Simulation summary

At the r2SCAN+rVV10 level, the etch step (*O)Si(OH)3 + H2O(g) → *OH + Si(OH)4(g) (H2O breaking the last Si-O back bond; once the site has reacted with 2 H2O) on amorphous SiO2 with 4.1 OH per nm² (at the Si that starts bonded to O at 1.61, O at 1.61, O at 1.63 and O at 1.65 Å, whose 1.63 Å bond breaks, 1.45 nm² cell) (remark: one patch of a glass that a learned potential made; one site of one small amorphous model; the surface is metastable, as it has a lower form) shows a highest occupied level of the slab (before the step, relative to vacuum) of -8.03 eV, a lowest unoccupied level of the slab (before the step, relative to vacuum) of -1.81 eV, a highest occupied level of the slab (after the step, with any gaseous product gone, relative to vacuum) of -8.14 eV and a lowest unoccupied level of the slab (after the step, with any gaseous product gone, relative to vacuum) of -1.99 eV.
At the r2SCAN+rVV10 level, the etch step (*Si)2(*SiH)SiF + HF(g) + H2O(g) → (*Si)(*SiH)SiF2 + *SiH + H2O(g) (HF breaking the Si-Si back bond, with H2O as the proton's relay; biaxially strained by -2%) on H-Si(100) surface (2×1, 1 H on each dimer atom) (simulation box with 1.14 nm² in-plane area) (remark: its k-points omit Γ, so the gap may be too wide) shows a highest occupied level of the slab (before the step, relative to vacuum) of -5.24 eV, a lowest unoccupied level of the slab (before the step, relative to vacuum) of -3.62 eV, a highest occupied level of the slab (after the step, with any gaseous product gone, relative to vacuum) of -5.41 eV and a lowest unoccupied level of the slab (after the step, with any gaseous product gone, relative to vacuum) of -3.76 eV.